DFT results

PbLi$_2$GeSe$_2$S$_2$ (Fmm2, #42) by evGW@r²SCAN (remark: doubtful: the result may have an error that comes from the set-up or the analysis) → calculated energy gap 2.6 eV
TiLaMg$_6$ (P4/mmm, #123) by LDA (remark: not the ground state) → calculated energy gap 0.0 eV
HgSr$_2$I$_4$ (R$\bar{3}$m, #166) by DD-r²SCANH → calculated energy gap 5.2 eV
Sr2AlO3H (I4mm), -1.5% biaxial strain in the (110) plane by HSE06 → calculated energy gap 5.3 eV
CdSn2I6 (C2/m) by HSE06 → calculated energy gap 2.2 eV
Ag$_5$Sr (F$\bar{4}$3m, #216), at 1 GPa by HISS → calculated energy gap 0.0 eV
SnZn$_2$Ti$_3$ (P4/mmm, #123), on the lattice of Ti3Zn2Ga by r²SCAN → calculated energy gap 0.0 eV
MoVC (I-42d), on the lattice of TiVC by HSE06 → calculated energy gap 0.0 eV [expt.: unstrained MoVC (hexagonal): band gap = 0 eV (a metal, no gap)]
Ga$_5$ScN$_6$ (Cm, #8) by DD-r²SCANH → calculated energy gap 3.8 eV
Au$_2$Tl$_2$Se$_3$S (Amm2, #38), -1.2% uniaxial strain along [010] by HSE06 (remark: doubtful) → calculated energy gap 0.4 eV
GaAg$_2$Rh (P4/mmm, #123) by HSE06 → calculated energy gap 0.0 eV
Al$_3$In$_2$P$_5$ (I$\bar{4}$m2, #119), at 2 GPa by r²SCAN → calculated energy gap 1.7 eV
SnPdZr (F$\bar{4}$3m, #216) by PBEsol → calculated energy gap 0.5 eV
Mg$_2$SrP$_2$ (P$\bar{3}$m1, #164), +1.6% uniaxial strain along [0001] by HSE06 → calculated energy gap 2.1 eV
Ir2Hg5 (C2/m) by HSE06 → calculated energy gap 0.0 eV
CdKCsO$_2$ (C2/m, #12) by WC → calculated energy gap 1.2 eV